{"formula": "cubic barium ruthenium indium oxide (Ba2RuInO6)", "sg": "Fm-3m", "case": "+1.5% biaxial strain in the (111) plane, other dimensions held", "xc": "SevenNet-0 (machine-learned potential)", "remark": "not the ground state; without LO-TO splitting", "top optical phonon [cm⁻¹]": 667}